Computed values

P at the Σ13 (431)[-111] symmetric tilt grain boundary in bcc Mo, substituting for Mo, 0.99 solute atoms per nm²
functional: LAK + Landauer transport
remark: the same calculation in r2SCAN missed its lab check on pure metals' clean boundaries; may not be converged
change in specific resistance relative to the clean grain boundary: 0.085 fΩ m²
specific resistance (resistance × area): 0.948 fΩ m²
average probability of electron reflection: 51.9 %
Landauer conductance per unit cross-sectional area: 0.5481 ×10¹⁵ S/m²

clean Ru(0001) surface, reaction HfCp(NMe2)3 → Hf(C5H5)(NMe2)2* + NMe2* (HfCp(NMe2)3 = (cyclopentadienyl)tris(dimethylamido)hafnium) at a full inhibitor layer of benzenethiol (bound by PhSH → C6H5* + S* + ½ H2; 1.9 per nm²), cell footprint 1.57 nm²
functional: r2SCAN+rVV10
remark: not checked against measurements; the inhibitors move aside, over an unknown barrier
energy of the adsorbed products relative to the separated reactants: -0.12 eV

α-alumina [No. 167], Sb atom occupying an Al lattice site (Sb_Al), charge -2, atom: O with 3 Al at 1.81 to 1.91 Å, 1 Sb at 2.10 Å and 1 O at 2.30 Å, 2.1 Å from the defect
functional: r2SCAN ΔSCF
remark: such values missed their lab check
O 1s binding energy shift with respect to the pristine bulk: -1.45 eV
O 1s initial-state CLS vs. defect-free bulk: -0.96 eV
final-state contribution to the O 1s core-level shift relative to the perfect crystal: -0.49 eV

perovskite BaTiO3, (111) film at 0% biaxial strain, space group Cm, pseudocubic axes a ≤ b ≤ c
functional: PBEsol on r2SCAN+rVV10 geometries
remark: this method missed its lab check; functionals give different space groups
high-frequency dielectric constant along a: 6.00
ε∞ (E ∥ b): 5.90
high-frequency relative permittivity parallel to the c axis: 5.92